a-In–Ga–Zn–O with cation ratio In:Ga:Zn = 1:1:2, Zn atom (neighbours O at 1.80, 1.87 and 2.01 Å; nearest metal In at 2.81 Å; 2.45 Å from the defect) at an O vacancy (charge +2; the missing O was bonded to 3 In and 1 Zn; nearest metals In at 2.1 Å, In at 2.2 Å, Zn at 2.4 Å, In at 2.8 Å and Zn at 3.5 Å) by r²SCAN (remark: not checked against measurements; a learned potential made the glass; includes a lasting rearrangement of the glass; without the cell's charged background, about 0.2 eV higher per unit of positive charge; with the core hole its sign may differ) => Zn 1s BE shift (initial state only) vs. mean Zn BE of the defect-free film 0.90 eV, Zn 1s binding energy shift in the initial-state approximation, relative to the same atom without the defect 0.83 eV
atomic H adsorbed on amorphous Si3N4 with 4.3 F and 4.3 NH per nm², areal density of adsorbates: 0.86 nm⁻² by r2SCAN+rVV10 (remark: not checked against measurements; one small patch, and a learned potential made the glass; the surface is metastable, as it has a lower form) => binding energy to the surface (negative if bound) -0.76 eV, Ead referenced to 0.5 H2 1.58 eV
first intermediate in the aqueous cleavage of the Si-N bond of Si(NHSiH3)2(NH2)-NHSiH3 (a cluster model of silicon nitride) by acid hydrolysis with H3O⁺, 3 further explicit waters, etchant at 1 mol/L, associative path; at this point: adduct by B3LYP-D4/C-PCM => distance between the central Si and the leaving N 1.747 angstrom, silicon–oxygen distance in the new bond 1.916 angstrom, angle of the new bond relative to the bond to the leaving group 87 °
gaseous SeF2, name: selenium difluoride by B2GP-PLYP-D3(BJ)//ωB97X-D3(BJ) => AEA 2.15 eV
ScAl7N8 (space group Cm), Ru on Sc's site, an ordered alloy by DD-RSH-CAM (remark: less sure for a partly filled d or f shell) => ε(3+/2+) − Ev 0.69 eV, Ec − ε(3+/2+) 5.32 eV, ε(2+/+) − Ev 1.49 eV, Ec − ε(2+/+) 4.52 eV, ε(+/0) − Ev 3.50 eV, Ec − ε(+/0) 2.51 eV
CH2CHCHCH adsorbate on the aluminum-terminated (001) face of θ-CuAl2 by rev-vdW-DF2 => shortest C–Al bond length between adsorbate and surface 2.03 angstrom, length of the longest C-H bond within the adsorbed species 1.11 angstrom, maximum C–C bond distance in the adsorbate 1.51 angstrom
amorphous TiO2 with 4.1 OH per nm², tetrakis(dimethylamido)hafnium adsorbed on a full inhibitor layer of butanethiol (bound by BuSH + OH* → C4H9S* + H2O; 2.7 per nm²), 1.46 nm² cell by transition-state theory on HSE06-D3(BJ)//r2SCAN+rVV10 (remark: not checked against measurements; one patch of a glass that a learned potential made; with estimated vibrations) => activation energy for molecular desorption from the Arrhenius equation at 250 °C 1.87 eV, log10 of the rate constant for non-dissociative desorption in s⁻¹ at 150 °C 0.7, log10 of the rate constant for non-dissociative desorption in s⁻¹ at 250 °C 4.9, log10 of the rate constant for non-dissociative desorption in s⁻¹ at 350 °C 7.8
WCl5 adsorbed on the bare (111) facet of Rh, adsorbed as the whole molecule, 1.01 per square nanometre by rev-vdW-DF2 (remark: the clean slab may have lower forms; at best metastable, as a reacted form is lower in r2SCAN+rVV10) => shortest bond from adsorbate W to surface Rh 2.46 angstrom
CrB-type niobium monoboride by TASK (remark: not checked against measurements) => Sharvin conductance per unit area through the (111) plane 0.505 ×10¹⁵ S/m², orientation-averaged ballistic conductance per unit area 0.523 ×10¹⁵ S/m²
wurtzite-structure Al0.75Sc0.25N with 16.7% of its cation sites occupied by Ga, film orientation (0001), biaxial strain -2%, one Al28Sc12Ga8N48 SQS, switching path: uniform, via layered hexagonal by PBEsol => ½ΔP on switching, c-axis component 129.7 μC/cm²
AlN(10-10) with NH2 on every surface Al and H on every surface N, one per atom, reaction N-H* + SiH3(NiPr2) → N-SiH3* + HNiPr2 (first ligand exchange), periodic surface cell, 0.93 nm² by r2SCAN+rVV10 => ZPE correction to the activation barrier, relative to the adsorbed state -0.05 eV, ZPE correction to the apparent activation barrier, measured from the separated reactants -0.04 eV, change in zero-point energy on adsorption, before reaction 0.01 eV, ZPE correction to the reaction energy, separated reactants → separated products 0.02 eV
GaN(0001) slab with its topmost Ga atoms present as 75% Ga–NH2 and 25% Ga–NH3, band of the N-H stretch of hydrogen-bonded NH3 bonded to Ga (the 2nd highest in wavenumber of 3 such; 3 modes per cell), supercell cross-section 1.0 nm² by r2SCAN+rVV10 (remark: the slab has an unscreened polarization field) => intensity-weighted centroid of the harmonic frequencies 3138 cm^-1, harmonic vibrational frequency upon H-to-D isotopic substitution 2314 cm^-1
organosilica glass (SiCOH) with Si:CH3 = 3:1 (model composition Si30C10O55H30), reaction Si-O + HCl → Si-Cl + H-O of one molecule with one Si-O bond, scissile bond of 1.65 Å chosen to give a low-energy transition structure, attacked Si center bearing 3 O and 1 C, departing O 2-fold coordinated by Si with a bond angle of 122° by rev-vdW-DF2 on r2SCAN+rVV10 geometries (remark: not checked against measurements; the glass is a bond-switching model) => energy of the pre-reaction complex relative to the gas-phase molecule and the bare glass -0.42 eV
a single Co adatom at a B step (with a triangular microfacet) of Al(111) by r2SCAN+rVV10 (remark: this method missed its lab check on metal adatoms; the adatom is metastable, as it's lower once it enters or rearranges the surface) => adsorption energy at the base of the step, with respect to an isolated atom (negative means binding) -4.320 eV
α-aluminum oxide (space group R-3c), P replacing O, total magnetization (μB): 0 for q = +1, 1 for q = 0 by HSE06 => ΔQ (+1/0) 3.79 amu^½ Å, maximum ionic displacement between the +1 and 0 charge states 0.60 angstrom
gas-phase ion-pair formation e⁻ + AlMe2(nPr) → AlMe2⁺ + nPr⁻ + e⁻ by CCSD(T)//ωB97X-D3(BJ) (remark: not checked against measurements) => thermodynamic threshold (T = 0 K) 9.54 eV
low-density amorphous InGaZnO4 (4.75 g/cm³), Zn atom (bonded to 4 O; 3.97 Å from the defect) at an O vacancy (charge +2; the missing O was bonded to 1 In and 2 Ga; nearest metals In at 2.5 Å, Ga at 2.6 Å, Ga at 2.8 Å, Zn at 3.3 Å and Zn at 3.3 Å) by r²SCAN (remark: not checked against measurements; a learned potential made the glass; without the cell's charged background, about 0.2 eV higher per unit of positive charge; with the core hole its sign may differ) => Zn 1s BE shift (initial state only) vs. mean Zn BE of the defect-free film 0.21 eV, Zn 1s binding energy shift in the initial-state approximation, relative to the same atom without the defect 0.08 eV
a-In–Ga–Zn–O with cation ratio In:Ga:Zn = 1:3:6, O atom (neighbours Zn at 1.98 Å (which has 4 O), Zn at 1.99 Å (4 O), Zn at 2.03 Å (5 O), In at 2.08 Å (4 O); 1.53 Å from the defect) at an O vacancy (charge +1; the missing O was bonded to 1 In, 1 Ga and 2 Zn; nearest metals Ga at 1.8 Å, In at 2.0 Å, Zn at 2.1 Å, Zn at 2.1 Å and Zn at 3.5 Å) by LAK on r2SCAN geometries (remark: a learned potential made the glass; this form is never the stable one in HSE06) => l = 0 component of the spin population in the atom's PAW augmentation sphere 0.008 electrons, p-orbital spin population in the atom's PAW sphere 0.056 electrons
amorphous In-Zn-O with In:Zn = 1:3, Zn atom (bonded to 4 O; 2.77 Å from the defect) at interstitial H (charge -1; as a hydroxyl; nearest metals Zn at 2.3 Å, Zn at 2.4 Å, In at 2.7 Å, Zn at 2.7 Å and Zn at 2.8 Å) by HSE06 on r2SCAN geometries (remark: such values missed their lab check; a learned potential made the glass; it may ionize in a larger cell; metals trap two of the electrons, and in HSE06 such forms are almost never as stable as charge +1) => ⁶⁷Zn quadrupolar coupling constant C_Q 27.5 MHz
In2O3 in the amorphous phase, O atom (bonded to 4 In at 2.12 to 2.40 Å), melt-quench model no. 3, without defects by r²SCAN (remark: such values missed their lab check; a learned potential made the glass) => ¹⁷O NMR quadrupolar coupling parameter C_Q -2.52 MHz, asymmetry parameter η of the electric field gradient tensor 0.55
reaction Al(NH2)3(g) → Al(NH2)2(g) + NH2(g) by r2SCAN-D4//ωB97X-D3(BJ) (remark: not checked against measurements) => bond strength (BDE, 0 K) 4.32 eV
a-In–Ga–Zn–O with cation ratio In:Ga:Zn = 1:2:1, Ga atom (bonded to 4 O at 1.83 to 1.86 Å), melt-quench model no. 3, without defects by r²SCAN (remark: such values missed their lab check; a learned potential made the glass) => ⁷¹Ga quadrupole coupling C_Q (eQV_zz/h) 10.1 MHz, asymmetry parameter η of the electric field gradient tensor 0.32
gaseous Ba(allyl)2 by PBE0-D3(BJ) => minimum Ba-C distance from the central atom to a ligand 2.850 angstrom, longest Ba-C bond length, centre to ligand 2.898 angstrom, IAO atomic charge at the Ba center 1.92 e, net Bader charge on the Ba center 1.47 e
isolated Ag adatom on Ag(111) biaxially compressed by 1.5% by transition-state theory on r2SCAN+rVV10 (remark: not checked against measurements; only a scale, as the barrier is under 3 kT) => single-path hopping rate in the most favourable direction at 25 °C 1.6e+11 s⁻¹, single-path hopping rate in the most favourable direction at 100 °C 2.4e+11 s⁻¹, single-path hopping rate in the most favourable direction at 250 °C 3.9e+11 s⁻¹, single-path hopping rate in the most favourable direction at 400 °C 5.1e+11 s⁻¹